formula	symmetry	case	method	remark	result
C diffusion along the Σ11 (113)[1-10] symmetric tilt grain boundary in bcc Mo	-	-	RPBE	the same calculation in r2SCAN missed its lab check	activation energy including any defect formation (along [1-10]) 1.82 eV; activation energy including any defect formation (along [33-2]) 4.00 eV; activation energy in the easiest direction minus the bulk's 0.58 eV; activation energy in the easiest direction minus the bulk's, plus the segregation energy -2.20 eV
amorphous In$_{2}$O$_{3}$	-	O atom (bonded to 3 In; 3.31 Å from the defect) at interstitial H (charge -1; as a hydroxyl; nearest metals In at 2.5 Å, In at 2.6 Å, In at 2.7 Å, In at 2.9 Å and In at 3.0 Å)	r2SCAN	not checked against measurements; a learned potential made the glass; it may ionize in a larger cell; metals trap two of the electrons, and in HSE06 such forms are almost never as stable as charge +1; without the cell's charged background, about 0.2 eV higher per unit of positive charge; with the core hole its sign may differ	initial-state O 1s binding-energy shift (relative to its element's mean in the defect-free film) -0.59 eV; initial-state O 1s binding-energy shift (relative to the same atom without the defect) -0.52 eV
MgAl$_{2}$O$_{4}$ spinel	Fd$\bar{3}$m	phosphorus at an interstitial site	G0W0 from r2SCAN + r2SCAN relaxation energies	a lower state may be missing; the host's gap may be too narrow; not converged with the cell's size; not checked against measurements	transition level above valence band (0/-1) 5.94 eV
amorphous Ga-Zn oxide (Ga:Zn = 1:5)	-	Zn atom (bonded to 4 O; to 5 O without the defect; 2.26 Å from the defect) at interstitial H (charge -1; as a hydroxyl; nearest metals Zn at 2.3 Å, Zn at 2.3 Å, Zn at 2.4 Å, Zn at 2.6 Å and Zn at 2.9 Å)	r2SCAN	such values missed their lab check; a learned potential made the glass; it may ionize in a larger cell; metals trap two of the electrons, and in HSE06 such forms are almost never as stable as charge +1; includes a lasting rearrangement of the glass	quadrupole coupling C_Q of ⁶⁷Zn 20.4 MHz; field-gradient asymmetry η 0.46
NH$_{2}$ on CH$_{2}$CHCH$_{2}$-precovered Ir(111) (2.9 CH$_{2}$CHCH$_{2}$/nm²)	-	1.03 nm² cell	optB88-vdW//rev-vdW-DF2	the same calculation in rev-vdW-DF2 missed its lab check on clean surfaces	formation energy (against NH3(g) and H2(g)) -0.22 eV; change in adsorption energy from the clean surface (positive if weaker) 0.25 eV
first transition state (TS1) along the pathway by which H$_{3}$PO$_{4}$ breaks the W–O bond of WO$_{2}$(OH)-OWO$_{2}$OH (a cluster representing WO$_{3}$) in water	-	1 further explicit water, etchant at 1 mol/L, a path on which the metal first binds the new group; at this point: W-O forms	ωB97M-V/SMD//B3LYP-D4	-	W-O Wiberg bond order (bond to the leaving group) 0.91; intrinsic atomic orbital charge on the central W 2.14 e; intrinsic atomic orbital charge on the leaving O -0.82 e; W-O Wiberg bond order (forming bond) 0.06
baddeleyite (ZrO$_{2}$)	-	tantalum–silicon complex (Ta$_\text{Zr}$–Si$_\text{Zr}$), charge 0, spin 1/2, about C1 symmetry, nucleus: O with 3 Zr at 2.08 to 2.14 Å, 2.79 Å from the atom with the most spin	PBEsol on HSE06 geometries	this charge is never the stable one	isotropic ¹⁷O hyperfine coupling a -42.7 MHz; axial ¹⁷O hyperfine coupling b (A∥ = a + 2b) -4.32 MHz; quadrupole coupling eQVzz/h of ¹⁷O 0.73 MHz; net spin on the atom (in its Voronoi cell) 0.052 electrons
Ti-doped InGaZnO$_{4}$ (R3m, 25% of Zn sites substituted, 3.1×10²¹ cm⁻³)	-	crystal with Ga and Zn in separate layers, periodic array of neutral dopants, at the undoped r2SCAN lattice, site symmetry m, no spin-orbit coupling	r2SCAN	not checked against measurements; another form is close in energy, and other methods may prefer it	shift of the conduction band edge on doping (aligned at the host's cores) 0.010 eV; spectral weight kept by the conduction band edge 97 %; share of the conduction band edge on Ti 1.2 %; spin splitting of the conduction band edge (minority minus majority) 0.022 eV
ScAl	Pm$\bar{3}$m	magnesium atom occupying a scandium lattice site	RPBE on r2SCAN geometries	not checked against measurements	solution energy (against bulk Mg and bulk Sc) 0.81 eV
acidic Al–N hydrolysis (cluster: Al(NH$_{2}$)$_{2}$(NH$_{3}$)-NHAl(NH$_{2}$)$_{2}$(NH$_{3}$), model for: AlN, etchant: aq. H$_{3}$O⁺)	-	3 further explicit waters, etchant at 1 mol/L, hydrolysis	r2SCAN-D4/SMD//B3LYP-D4	this method missed its lab check; the metal has fewer neighbors than in many solids, so may react far more easily than its film; the metal may hold too few waters; ωB97M-V's barriers on metals are below measured ones; forms with a further bridge, which can be much lower, were left out	Gibbs energy barrier at 25 °C (largest rise from the reactants or any minimum reached first) 52.6 kJ/mol; log10 of the Eyring rate per bond in s⁻¹ (25 °C, 1 mol/L of etchant) 3.6
gas-phase dissociative electron attachment e⁻ + InMe(NMe3) → In(NMe3)⁻ (as loosely held pieces) + CH3	-	-	PBE0-D3(BJ)//ωB97X-D3(BJ)	not checked against measurements	thermochemical threshold energy at 0 K 2.07 eV
interstitial O near the interface of amorphous HfO2 on amorphous InGaZnO4	-	0.0 Å into the amorphous HfO2 from interface 1, bonded to 2 O at charge +2, bonded to 1 Ga + 1 Hf + 1 Zn at charge -2	HISS	one site in one model; its depth differs with its charge; the same calculation in HSE06 missed its lab check	transition level above valence band of amorphous InGaZnO4 (+2/+1) 1.33 eV
the gas-phase dissociative ionization e⁻ + TeMePh → TePh + CH3⁺ + 2 e⁻	-	-	CCSD(T)//ωB97X-D3(BJ)	not checked against measurements	thermochemical threshold energy at 0 K 11.96 eV
ordered In$_{0.25}$Al$_{0.75}$As	P$\bar{4}$3m	fluorine atom occupying an arsenic lattice site, an ordered alloy	HSE06	-	transition level above valence band (+2/0) 0.65 eV; transition level below conduction band (+2/0) 1.51 eV
amorphous InGaZnO$_{4}$	-	Ga atom (bonded to 4 O; to 5 O without the defect; 2.29 Å from the defect) at an O vacancy (charge +2; the missing O was bonded to 2 In and 2 Ga; nearest metals In at 2.2 Å, Ga at 2.3 Å, Ga at 2.4 Å, In at 2.7 Å and Ga at 3.3 Å)	r2SCAN	such values missed their lab check; a learned potential made the glass	quadrupole coupling C_Q of ⁷¹Ga 11.2 MHz; field-gradient asymmetry η 0.40
amorphous indium gallium zinc oxide with an atomic ratio of In:Ga:Zn = 3:1:1	-	In atom (bonded to 5 O; 3.97 Å from the defect) at an O vacancy with one H 2.8 Å away (charge -1; as H on metal; the missing O was bonded to 3 In and 1 Ga; the metals nearest to the vacant site are Ga at 1.4 Å, In at 2.0 Å, In at 2.5 Å, In at 3.6 Å and Ga at 3.9 Å)	LAK on r2SCAN geometries	such values missed their lab check, which had only other elements; a learned potential made the glass; metals trap two of the electrons, and in HSE06 such forms are almost never as stable as charge +1	quadrupole coupling C_Q of ¹¹⁵In 152 MHz